Calculated properties

## rhombohedral ordered Ba<sub>3</sub>Mo<sub>1.5</sub>W<sub>0.5</sub>O<sub>9</sub> in #146
GAM results
remark: doubtful: it includes the strain energy of another functional's geometry
enthalpy of formation: -2.2 eV/atom

## InGa2Al2P5 in Cm
r²SCAN results
enthalpy of formation: -0.6 eV/atom

## tetragonal Mg<sub>8</sub>LaAg<sub>4</sub> in #139
HSE results
enthalpy of formation: -0.2 eV/atom

## tetragonal Sc<sub>2</sub>SnS<sub>4</sub> in #123
optB88-vdW results
remark: doubtful: it includes the strain energy of another functional's geometry
enthalpy of formation: -1.5 eV/atom

## orthorhombic W<sub>2</sub>CoPt<sub>5</sub> in #38
LAK results
remark: doubtful: it includes the strain energy of another functional's geometry
enthalpy of formation: -0.1 eV/atom

## orthorhombic ordered MnSi<sub>1.5</sub>Ge<sub>0.5</sub> in #38
MS0 results
remark: doubtful: it includes the strain energy of another functional's geometry
enthalpy of formation: 0.0 eV/atom

## orthorhombic Bi<sub>2</sub>Al<sub>4</sub>O<sub>9</sub> in #55
r²SCAN results
enthalpy of formation: -2.7 eV/atom

## Hf3Ti2S5Se5 in Cm
BEEF-vdW results
remark: doubtful: it includes the strain energy of another functional's geometry
enthalpy of formation: -1.4 eV/atom

## orthorhombic CdTiN<sub>2</sub> in #33
HSE results
enthalpy of formation: -0.8 eV/atom

## monoclinic Rb<sub>2</sub>HOCl in #11
HSE results
enthalpy of formation: -1.6 eV/atom

## monoclinic MgIn<sub>2</sub> in #8
HSE results
remark: doubtful: it includes the strain energy of another functional's geometry
enthalpy of formation: 0.0 eV/atom

## cubic ordered Sr<sub>3</sub>Al<sub>0.5</sub>In<sub>0.5</sub>O in #225
vdW-DF-cx results
enthalpy of formation: -1.4 eV/atom

## monoclinic K<sub>2</sub>BaCd<sub>2</sub>Te<sub>4</sub> in #12
SevenNet-0 (machine-learned potential) results
enthalpy of formation: -1.0 eV/atom

## monoclinic InGa<sub>2</sub>Te<sub>3</sub> in #8
HSE06+D3(BJ) results
remark: doubtful: it includes the strain energy of another functional's geometry
enthalpy of formation: -0.4 eV/atom

## hexagonal YCuIn in #189
PET-MAD-S 1.6 (machine-learned potential) results
enthalpy of formation: -0.5 eV/atom

## tetragonal Co<sub>2</sub>Fe in #140
HSE results
remark: doubtful: it includes the strain energy of another functional's geometry
enthalpy of formation: 0.2 eV/atom

## Li<sub>2</sub>WO<sub>4</sub>(IV)
HSE results
enthalpy of formation: -2.3 eV/atom
measured: Li2WO4 (hexagonal, R-3): formation enthalpy = -1603.7 kJ/mol (298 K)

## monoclinic Sc<sub>8</sub>As<sub>4</sub>SbPSe<sub>2</sub> in #12
PET-MAD-S 1.6 (machine-learned potential) results
enthalpy of formation: -1.6 eV/atom

## tetragonal Ti<sub>5</sub>In<sub>2</sub>Sn in #139
r²SCAN results
enthalpy of formation: -0.3 eV/atom

## PbO2 in Pnma
WC results
enthalpy of formation: -0.8 eV/atom
measured: PbO2 (plattnerite, P42/mnm): formation enthalpy = -277.4 kJ/mol, or -0.9584 eV/atom (298.15 K)

## Y2Pt2Sn in P4/mbm
MACE-MPA-0 (machine-learned potential) results
enthalpy of formation: -1.1 eV/atom

## monoclinic HfZr<sub>2</sub>S<sub>3</sub>Se<sub>3</sub> in #8
rev-vdW-DF2 results
enthalpy of formation: -1.5 eV/atom

## Hf8Sb3As in Amm2
PET-MAD-S 1.6 (machine-learned potential) results
enthalpy of formation: -0.5 eV/atom

## tetragonal ordered Sc<sub>0.875</sub>In<sub>0.125</sub>N in #123
r2SCAN+SOC results
enthalpy of formation: -1.9 eV/atom